Task: estimate the r²SCAN+D3(BJ) result for C5H3ClN2O2 in P1, no. 1 (under 8 GPa pressure) (remark: without LO-TO splitting).
Answer: highest zone-center phonon frequency 3290 cm⁻¹

Task: estimate the DFT-r2SCAN result for Gd2Mo2O7 in C2/m.
Answer: calculated band gap 0.00 eV